Relaxed structures from a DFT study of these cases, among others:
- the reaction 1/2 I2(g) → I(surface) on initially bare CoSi2(111), ending in a Si-Co-Si trilayer, after adsorbing 0.9 I per nm²
- the reaction I(g) → I(surface) on initially bare CoSi2(111), ending in a Si-Co-Si trilayer, after adsorbing 0.9 I per nm²
- the reaction HI(g) → I(surface) + 1/2 H2(g) on initially bare CoSi2(111), ending in a Si-Co-Si trilayer, after adsorbing 0.9 I per nm²
- the removal of one surface atom as Co(g) on initially bare CoSi2(111), ending in a Si-Co-Si trilayer, after adsorbing 0.9 I per nm²
- the removal of one surface atom as Co(g) on bare CoSi2(111), ending in a Si-Co-Si trilayer
- the reaction 1/2 I2(g) → I(surface) on initially bare CoSi2(111), ending in a Si-Co-Si trilayer, after adsorbing 3.6 I per nm²
- the reaction I(g) → I(surface) on initially bare CoSi2(111), ending in a Si-Co-Si trilayer, after adsorbing 3.6 I per nm²
- the reaction HI(g) → I(surface) + 1/2 H2(g) on initially bare CoSi2(111), ending in a Si-Co-Si trilayer, after adsorbing 3.6 I per nm²

They can include metastable forms and reference structures, such as a clean host or a free molecule. Learned potentials proposed many of the starting structures, and made any amorphous part.

The surface at one coverage (Co27ISi54), relaxed in r2SCAN+rVV10 with the first 27 atoms held:
82
Lattice="11.2586 0 0 -5.6293 9.7502 0 0 0 27" pbc="T T F"
Si 0 0 2
Si 3.753 0 2
Si 7.506 0 2
Si -1.876 3.25 2
Si 1.876 3.25 2
Si 5.629 3.25 2
Si -3.753 6.5 2
Si 0 6.5 2
Si 3.753 6.5 2
Co 0 2.167 2.766
Co 3.753 2.167 2.766
Co 7.506 2.167 2.766
Co -1.876 5.417 2.766
Co 1.876 5.417 2.766
Co 5.629 5.417 2.766
Co -3.753 8.667 2.766
Co 0 8.667 2.766
Co 3.753 8.667 2.766
Si 1.876 1.083 3.532
Si 5.629 1.083 3.532
Si 9.382 1.083 3.532
Si 0 4.333 3.532
Si 3.753 4.333 3.532
Si 7.506 4.333 3.532
Si -1.876 7.583 3.532
Si 1.876 7.583 3.532
Si 5.629 7.583 3.532
Si -0.005 2.16 5.046
Si 3.776 2.154 5.042
Si 7.509 2.162 5.037
Si -1.873 5.415 5.037
Si 1.88 5.424 5.046
Si 5.633 5.407 5.039
Si -3.742 8.669 5.039
Si 0.006 8.666 5.037
Si 3.754 8.666 5.041
Co 1.89 1.085 5.835
Co 0.003 4.332 5.839
Co 3.758 4.321 5.834
Co 7.51 4.329 5.835
Co -1.87 7.582 5.835
Co 5.633 7.582 5.833
Co 5.65 1.071 5.863
Co 9.372 1.072 5.867
Co 1.881 7.598 5.867
Si 0.01 0 6.606
Si -1.873 3.248 6.633
Si 1.88 3.248 6.634
Si 5.637 3.244 6.641
Si -3.742 6.494 6.62
Si 0.003 6.498 6.633
Si 3.758 6.492 6.606
Si -1.867 9.747 6.641
Si 1.879 9.749 6.702
Si 1.891 1.081 8.127
Si 0.01 4.328 8.133
Si 3.762 4.322 8.127
Si 7.516 4.34 8.119
Si -1.877 7.571 8.119
Si 5.68 7.554 8.116
Si 5.645 1.074 8.158
Si 9.384 1.068 8.163
Si 1.891 7.59 8.163
Co 3.758 0.004 8.942
Co -1.863 3.241 8.929
Co 1.886 3.244 8.931
Co 5.629 3.244 8.942
Co -3.732 6.488 8.924
Co 0.014 6.493 8.93
Co 3.777 6.492 8.892
Co -5.611 9.734 8.892
Co 7.494 0.007 9.066
Si 0.015 2.161 9.574
Si 3.746 2.171 9.6
Si 7.51 2.253 9.562
Si -1.865 5.41 9.601
Si 1.889 5.407 9.574
Si 5.648 5.414 9.587
Si -0.073 8.62 9.562
Si 3.834 8.62 9.554
Si -3.741 8.652 9.586
I 2.423 9.434 11.63

The surface at one coverage (Co27I4Si54), relaxed in r2SCAN+rVV10 with the first 27 atoms held:
85
Lattice="11.2586 0 0 -5.6293 9.7502 0 0 0 27" pbc="T T F"
Si 0 0 2
Si 3.753 0 2
Si 7.506 0 2
Si -1.876 3.25 2
Si 1.876 3.25 2
Si 5.629 3.25 2
Si -3.753 6.5 2
Si 0 6.5 2
Si 3.753 6.5 2
Co 0 2.167 2.766
Co 3.753 2.167 2.766
Co 7.506 2.167 2.766
Co -1.876 5.417 2.766
Co 1.876 5.417 2.766
Co 5.629 5.417 2.766
Co -3.753 8.667 2.766
Co 0 8.667 2.766
Co 3.753 8.667 2.766
Si 1.876 1.083 3.532
Si 5.629 1.083 3.532
Si 9.382 1.083 3.532
Si 0 4.333 3.532
Si 3.753 4.333 3.532
Si 7.506 4.333 3.532
Si -1.876 7.583 3.532
Si 1.876 7.583 3.532
Si 5.629 7.583 3.532
Si 7.512 2.15 5.038
Si 0.014 2.18 5.038
Si 3.746 2.166 5.035
Si -1.893 5.419 5.038
Si 1.901 5.413 5.032
Si 5.622 5.437 5.032
Si 3.74 8.647 5.034
Si -3.747 8.658 5.036
Si 0.005 8.674 5.036
Co 1.869 1.072 5.849
Co 5.629 1.097 5.85
Co 9.405 1.067 5.836
Co 7.483 4.322 5.838
Co 0.008 4.357 5.837
Co 3.775 4.334 5.865
Co -1.86 7.577 5.85
Co 1.871 7.563 5.862
Co 5.621 7.596 5.863
Si -1.873 3.249 6.55
Si 1.881 3.246 6.611
Si -3.749 6.5 6.611
Si -1.873 9.749 6.633
Si 1.877 9.746 6.605
Si 5.624 3.243 6.67
Si 0.003 6.507 6.668
Si 3.756 6.499 6.661
Si -5.617 9.744 6.665
Si 1.854 1.069 8.127
Si 5.636 1.112 8.128
Si 9.442 1.082 8.106
Si 3.774 4.315 8.143
Si 7.484 4.284 8.108
Si -0.023 4.377 8.107
Si -1.849 7.561 8.129
Si 1.855 7.577 8.139
Si 5.642 7.6 8.14
Co -1.873 3.248 8.832
Co 7.523 0.012 8.898
Co 1.861 3.255 8.906
Co 7.512 6.477 8.907
Co -1.873 9.748 8.937
Co 3.751 6.504 9.005
Co 5.606 3.259 9.073
Co 0.023 6.518 9.071
Co 5.641 9.72 9.062
Si 1.882 5.346 9.493
Si 5.685 5.456 9.501
Si -3.671 8.609 9.549
Si 3.694 8.7 9.482
Si 0.012 8.763 9.548
Si 3.667 2.124 9.552
Si 7.591 2.131 9.553
Si -0.01 2.252 9.559
Si -1.943 5.36 9.559
I -0.021 0.575 11.626
I 6.172 2.947 11.63
I -0.492 6.177 11.633
I 3.806 6.425 11.639

A gas (CoI3, net moment 4 μB), relaxed in r2SCAN+rVV10:
4
CoI3
Co 0 0 -0.002
I 2.415 -0.028 0.048
I -1.183 2.106 -0.001
I -1.232 -2.078 -0.045

The surface at one coverage (Co27I9Si54), relaxed in r2SCAN+rVV10 with the first 27 atoms held:
90
Lattice="11.2586 0 0 -5.6293 9.7502 0 0 0 27" pbc="T T F"
Si 0 0 2
Si 3.753 0 2
Si 7.506 0 2
Si -1.876 3.25 2
Si 1.876 3.25 2
Si 5.629 3.25 2
Si -3.753 6.5 2
Si 0 6.5 2
Si 3.753 6.5 2
Co 0 2.167 2.766
Co 3.753 2.167 2.766
Co 7.506 2.167 2.766
Co -1.876 5.417 2.766
Co 1.876 5.417 2.766
Co 5.629 5.417 2.766
Co -3.753 8.667 2.766
Co 0 8.667 2.766
Co 3.753 8.667 2.766
Si 1.876 1.083 3.532
Si 5.629 1.083 3.532
Si 9.382 1.083 3.532
Si 0 4.333 3.532
Si 3.753 4.333 3.532
Si 7.506 4.333 3.532
Si -1.876 7.583 3.532
Si 1.876 7.583 3.532
Si 5.629 7.583 3.532
Si 0.008 2.162 5.025
Si 3.761 2.162 5.025
Si 7.514 2.162 5.025
Si -1.868 5.412 5.025
Si 1.884 5.412 5.025
Si 5.637 5.412 5.025
Si -3.745 8.662 5.025
Si 0.008 8.662 5.025
Si 3.761 8.662 5.025
Co 1.884 1.079 5.863
Co 5.637 1.079 5.863
Co 9.39 1.079 5.863
Co 0.007 4.329 5.863
Co 3.76 4.329 5.863
Co 7.513 4.329 5.863
Co -1.869 7.579 5.863
Co 1.884 7.579 5.863
Co 5.637 7.579 5.863
Si -1.868 3.245 6.605
Si 1.885 3.245 6.605
Si 5.638 3.245 6.605
Si -3.744 6.495 6.605
Si 0.008 6.495 6.605
Si 3.761 6.495 6.605
Si -5.621 9.745 6.605
Si -1.868 9.745 6.605
Si 1.885 9.745 6.605
Si 1.906 1.066 8.1
Si 5.659 1.066 8.1
Si 9.412 1.066 8.1
Si 0.029 4.316 8.1
Si 3.782 4.316 8.1
Si 7.535 4.316 8.1
Si -1.847 7.566 8.1
Si 1.906 7.566 8.1
Si 5.659 7.566 8.1
Co -0.001 0 8.969
Co 3.752 0 8.969
Co 7.505 0 8.969
Co -1.877 3.25 8.969
Co 1.876 3.25 8.969
Co 5.629 3.25 8.969
Co -3.753 6.5 8.969
Co -0.001 6.5 8.969
Co 3.752 6.5 8.969
Si 0.01 2.161 9.401
Si 3.763 2.161 9.401
Si 7.516 2.161 9.401
Si -1.866 5.411 9.401
Si 1.887 5.411 9.401
Si 5.64 5.411 9.401
Si -3.743 8.661 9.401
Si 0.01 8.661 9.401
Si 3.763 8.661 9.401
I -1.24 2.882 11.532
I 2.513 2.882 11.532
I 6.266 2.881 11.532
I -3.116 6.131 11.532
I 0.636 6.131 11.532
I 4.389 6.131 11.532
I -4.993 9.382 11.532
I -1.24 9.382 11.532
I 2.513 9.382 11.532

The surface at one coverage (Co27I14Si54), relaxed in r2SCAN+rVV10 with the first 27 atoms held:
95
Lattice="11.2586 0 0 -5.6293 9.7502 0 0 0 27" pbc="T T F"
Si 0 0 2
Si 3.753 0 2
Si 7.506 0 2
Si -1.876 3.25 2
Si 1.876 3.25 2
Si 5.629 3.25 2
Si -3.753 6.5 2
Si 0 6.5 2
Si 3.753 6.5 2
Co 0 2.167 2.766
Co 3.753 2.167 2.766
Co 7.506 2.167 2.766
Co -1.876 5.417 2.766
Co 1.876 5.417 2.766
Co 5.629 5.417 2.766
Co -3.753 8.667 2.766
Co 0 8.667 2.766
Co 3.753 8.667 2.766
Si 1.876 1.083 3.532
Si 5.629 1.083 3.532
Si 9.382 1.083 3.532
Si 0 4.333 3.532
Si 3.753 4.333 3.532
Si 7.506 4.333 3.532
Si -1.876 7.583 3.532
Si 1.876 7.583 3.532
Si 5.629 7.583 3.532
Si 7.463 2.122 5.026
Si 0.04 2.195 5.013
Si 3.767 2.172 5.035
Si -1.858 5.427 4.979
Si 1.872 5.428 5.025
Si 5.59 5.408 5.015
Si 3.715 8.638 5.044
Si -3.707 8.703 5.016
Si 0.009 8.651 5.027
Co 5.621 1.047 5.833
Co 7.478 4.305 5.846
Co 3.754 4.36 5.802
Co -1.886 7.55 5.848
Co 1.894 1.107 5.923
Co 9.377 1.073 5.917
Co -0.043 4.349 5.88
Co 1.872 7.562 5.899
Co 5.628 7.577 5.924
Si 0.044 0.019 6.27
Si -1.87 3.262 6.262
Si -3.741 6.494 6.258
Si 1.9 3.305 6.508
Si 5.548 3.199 6.579
Si 0.026 6.504 6.643
Si -1.882 9.738 6.637
Si 1.826 9.706 6.622
Si 3.713 6.468 6.651
Si -1.78 7.558 8.015
Si 5.601 1.051 8.061
Si 3.71 4.348 8.062
Si 0.012 4.456 8.122
Si 1.909 7.537 8.189
I 7.652 4.499 8.368
I 9.61 1.23 8.468
I 5.845 7.824 8.512
Co 1.814 3.242 8.733
Co 5.506 3.16 8.982
Co -1.839 9.586 8.999
Co 7.531 0.001 9.08
Co -0.083 6.501 9.081
Co 3.715 6.505 9.124
Si 3.598 2.069 9.267
Si 0.119 8.679 9.497
Si 1.907 5.368 9.583
Si 6.684 1.687 10.242
Si 1.145 2.087 10.425
Si -2.006 7.676 10.353
Co 0.272 4.248 10.525
Si 3.187 8.408 10.478
I 5.113 4.965 10.788
Si 3.09 0.366 11.139
I 9.134 3.388 11.24
Si -0.269 6.23 11.407
Si 4.79 9.567 12.121
Co 1.159 0.86 12.158
I 5.288 1.163 12.481
Si 0.994 3.254 12.5
Co -2.062 7.218 12.481
I 1.68 7.556 12.528
Si -3.803 8.532 12.747
Si -2.376 5.227 13.164
I 5.16 7.314 13.511
I 3.012 4.046 13.77
I 8.826 0.752 13.893
I 6.971 4.314 14.488
I -0.514 4.011 14.576
I 1.63 0.545 14.678
I -1.257 7.679 14.839

The surface at one coverage (Co27I14Si54, net moment 1.1 μB), relaxed in r2SCAN+rVV10 with the first 27 atoms held:
95
Lattice="11.2586 0 0 -5.6293 9.7502 0 0 0 27" pbc="T T F"
Si 0 0 2
Si 3.753 0 2
Si 7.506 0 2
Si -1.876 3.25 2
Si 1.876 3.25 2
Si 5.629 3.25 2
Si -3.753 6.5 2
Si 0 6.5 2
Si 3.753 6.5 2
Co 0 2.167 2.766
Co 3.753 2.167 2.766
Co 7.506 2.167 2.766
Co -1.876 5.417 2.766
Co 1.876 5.417 2.766
Co 5.629 5.417 2.766
Co -3.753 8.667 2.766
Co 0 8.667 2.766
Co 3.753 8.667 2.766
Si 1.876 1.083 3.532
Si 5.629 1.083 3.532
Si 9.382 1.083 3.532
Si 0 4.333 3.532
Si 3.753 4.333 3.532
Si 7.506 4.333 3.532
Si -1.876 7.583 3.532
Si 1.876 7.583 3.532
Si 5.629 7.583 3.532
Si 7.521 2.13 5.028
Si 0.019 2.164 5.013
Si 3.691 2.163 5.019
Si -1.851 5.421 5.004
Si 1.859 5.421 5.027
Si 5.609 5.423 5.012
Si -3.756 8.695 5.017
Si 0.006 8.669 5.032
Si 3.781 8.68 5.041
Co 1.848 1.098 5.838
Co 7.531 4.341 5.847
Co -1.862 7.579 5.84
Co 1.893 7.611 5.841
Co 5.613 1.074 5.888
Co 9.413 1.077 5.917
Co -0.014 4.337 5.883
Co 3.725 4.361 5.901
Co 5.641 7.554 5.908
Si 5.546 3.235 6.312
Si -3.717 6.556 6.392
Si -1.805 3.206 6.465
Si 3.731 6.511 6.547
Si 3.701 0.003 6.606
Si 7.531 0.007 6.621
Si 0.035 6.521 6.573
Si 1.885 3.257 6.662
Si -5.598 9.745 6.68
Si 5.594 0.774 8.087
Si 1.854 1.129 8.088
Si -1.771 7.611 8.067
Si 5.721 7.645 8.123
Si 1.912 7.702 8.111
Si 9.502 1.042 8.216
Si -0.1 4.302 8.163
I 7.356 4.052 8.283
Co 7.548 0.068 8.95
Co 0.09 6.515 8.852
Co -1.981 9.668 8.923
Co 1.812 3.307 8.972
Co -5.484 9.645 9.068
Co -1.84 3.321 9.46
Si 0.035 2.188 9.59
Si 3.754 8.339 9.606
Si -1.805 5.751 9.729
Si -3.586 7.975 9.681
Si -0.007 8.644 9.694
I 5.018 5.346 9.858
I 3.596 2.058 10.451
I 1.579 5.394 10.615
I 7.689 1.785 10.938
Co -3.336 6.35 11.386
Co 3.732 6.734 11.376
Si -2.159 4.334 11.548
I 0.198 0.605 11.559
Co 5.501 3.252 11.77
Si 0.041 9.07 12.042
Si 5.806 7.002 12.325
Si 6.855 4.77 12.802
Si 4.37 4.959 12.762
I 2.325 8.168 12.969
I -1.638 7.52 13.132
Si 5.282 1.526 13.202
I -0.58 3.751 13.363
I 3.032 1.252 14.224
I 5.822 8.282 14.495
I 3.42 4.976 15.038
I 6.769 1.146 15.163
I 7.522 4.873 15.175
